First-principles data

orthorhombic AlGaIn2N4 (Amm2, no. 38), +0.5% strain applied along the [100] axis by DFT (r2SCAN) → volume 13.1 Å³ per atom
trigonal S4Se6V5 (P3m1, no. 156), -3.6% strain applied along the [1-100] axis by r2SCAN+D3(BJ) → density of states within about 0.4 eV of the Fermi level 0.614 states/eV per atom, energy relative to the unstrained cell 12.17 meV/atom, uniaxial stress, positive in tension -5.901 GPa
orthorhombic La2S2Te (Immm, no. 71) by DFT (r2SCAN) → formation energy -2.29 eV per atom
hexagonal CCdClKO3 (P-6m2, no. 187) by PBEsol+D3(BJ) → computed smallest direct gap 1.564 eV
trigonal Fe7Ni2 (P-3m1, no. 164), under biaxial strain of +3.6% in the (0001) plane by hybrid DFT (HSE06) → net magnetic moment 2.48 μB per atom
rhombohedral AgAu2Ba4Bi (R-3m, no. 166) by PET-OMat-S (machine-learned potential) → lowest optical phonon at the zone centre (negative if imaginary) 32.42 cm⁻¹
rhombohedral HgP2Rb4 (R-3m, no. 166) by vdW-DF-cx → volume 37.6 Å³ per atom
AgGaTe2 (I-42d) by DFT (LDA) (remark: doubtful: the gap is so narrow that the bands may be inverted) → mean electron effective mass 0.03 electron masses
Hg3STe2 (P1) by DFT-PBEsol → hole mass (harmonic mean over directions) 0.779 m_e
triclinic As2Ga3InPSb (P1, no. 1) by HSE12s → computed smallest direct gap 0.977 eV
tetragonal Ni3W (P4/mmm, no. 123) by DFT (r2SCAN) → computed band gap 0.00 eV
orthorhombic Mo2NbW5 (Cmmm, no. 65) by hybrid DFT (HSE06) → density of states within about 0.4 eV of the Fermi level 0.349 states/eV per atom
cinnabar HgTe by LAK → median energy of the optical transitions 3.388 eV
trigonal LiNaS2Zn (P3m1, no. 156) by DFT (r2SCAN) → bulk modulus 45 GPa
tetragonal AgCu3Mo2Nb2 (P4mm, no. 99) by SG4 → volume 14.9 Å³ per atom
rhombohedral AsGa2O6P (R3m, no. 160) by DFT-PBEsol → mean electron effective mass 0.39 electron masses
Fe2NiPd (P4/mmm) by SevenNet-0 (machine-learned potential) → shear modulus (Hill average) 38.96 GPa, Young's modulus (Hill average) 105.8 GPa, elastic constant C11 133.9 GPa, elastic constant C12 129.3 GPa, elastic constant C13 88.71 GPa, elastic constant C33 241.1 GPa
hexagonal-diamond Ge (P63/mmc) by HSE12s → computed smallest direct gap 0.458 eV
tetragonal C2Mg (P42/mnm, no. 136), under biaxial strain of -0.75% in the (110) plane by hybrid DFT (HSE06) → volume 12.5 Å³ per atom
HgInPSe (R3m) by DFT (r2SCAN) → lattice constant a 4.237 Å, lattice constant c 21.17 Å, density 6.438 g/cm³, mean distance to the nearest neighbour 2.538 Å
hexagonal AgAuK2S2 (P-6m2, no. 187) by DFT-PBEsol (remark: doubtful: the cell is unstable against strain in DFT) → shear modulus (Hill average) 14.13 GPa, Young's modulus (Hill average) 37.93 GPa, elastic constant C11 89.76 GPa, elastic constant C12 71.61 GPa, elastic constant C13 14.81 GPa, elastic constant C33 40.38 GPa
C3H5AuClN (P21/m), at 8 GPa by HSE06+D3 → volume 9.3 Å³ per atom
In6AlGaSb8 (Amm2) by hybrid DFT (HSE06) → computed smallest direct gap 0.511 eV
Mn14CrCo (P4/mmm) by MACE-MPA-0 (machine-learned potential) → volume 11.3 Å³ per atom